Simulation summary

| crystal | system | functional | remark | lower limit of log_10[R<sub>uptake</sub>(Cu(111))/R<sub>uptake</sub>(GaN)] at 150 °C | lower limit of log_10[R<sub>uptake</sub>(Cu(111))/R<sub>uptake</sub>(GaN)] at 250 °C | lower limit of log_10[R<sub>uptake</sub>(Cu(111))/R<sub>uptake</sub>(GaN)] at 350 °C | upper limit of log10 of the uptake rate on Cu(111) over that on GaN at 150 °C | upper limit of log10 of the uptake rate on Cu(111) over that on GaN at 250 °C | upper limit of log10 of the uptake rate on Cu(111) over that on GaN at 350 °C |
|---|---|---|---|---|---|---|---|---|---|
| bare Cu(111) vs. GaN(0001), surface Ga atoms ¾ OH-capped and ¼ H<sub>2</sub>O-capped | initial uptake of HfCl4 with no inhibitor, precursor at 10 Pa | transition-state theory on r²SCAN+rVV10 (no better than guessing on published processes) | this method missed its lab check on sticking probabilities; first steps on ideal surfaces, not a film's selectivity; the limits are for a further step that takes 1 s or no time; the slab has a lower form; this approach missed its lab check on selectivity; uptake on GaN may be too high | -3.0 | -5.5 | -7.2 | 0.0 | 0.0 | 0.0 |